LaPd2Ga in R-3m, Al substituting for Ga, 1 in 8 | r2SCAN meta-GGA | cell parameter a: 4.413 Å | cell length c: 14.77 Å | average distance from the dopant site to its 6 nearest neighbors: 2.608 Å | relative change in mean atomic volume: 0.131 %
Hf₅C₄N in I4/m, (001) face, 9.2 Å film | HSE06 hybrid DFT (remark: doubtful: it includes the strain energy of another functional's geometry) | surface energy γ: 1.82 J m⁻²
Cd₃PI₃ in Pm, silicon at the phosphorus position (Si_P), 1 in 4 | HSE06 hybrid DFT | cell parameter a: 7.519 Å | b-axis length: 4.385 Å | cell length c: 7.983 Å | average distance from the dopant site to its 4 nearest neighbors: 2.568 Å | relative change in mean atomic volume: 0.765 %
BaNbRhAs2 in I-4m2, (100) surface, 8.2 Å film | WC | electron work function: 3.42 eV
TaMn2Si in Fm-3m, (110) surface, 6.2 Å film | r2SCAN meta-GGA | D(E) averaged from about 0.2 eV below to about 0.2 eV above EF: 0.572 states/eV per atom | spin polarization near EF: -23.55 % | maximum site-projected spin moment: 2.728 μB
BaPdIn in P-62m, (10-10) surface, 6.7 Å film | DFT (PBEsol) | electron work function: 2.33 eV
Cd3ZnS4 in R3m, (11-20) surface, 10.1 Å film | HSE06 hybrid DFT | conduction band minimum below the vacuum level: 3.88 eV
SrFeRhAs₂ in I4̄m2, neutral strontium vacancy (V_Sr), 25-atom cell | r2SCAN meta-GGA | D(E) averaged from about 0.4 eV below to about 0.4 eV above EF: 0.429 states/eV per atom
CaMgSc₄O₈ in R3m, cadmium at the scandium position (Cd_Sc) (4-fold site), 1 in 16 | SevenNet-0 (machine-learned potential) | ΔE_sub: 6.13 eV
BaSrPt₈B₂ in P6/mmm, neutral platinum on the boron site (Pt_B), 36-atom cell, from the pure elements | DFT (PBEsol) | E_f: 3.36 eV
HfZrAg in I4mm, (100) surface, 8.0 Å film | r²SCAN+D3(BJ)-ATM+SOC | electron work function: 3.37 eV
La₂NiTiO₆ in P2₁/c, (010) face, 5.5 Å film | r²SCAN+rVV10 | surface energy γ: 1.43 J m⁻²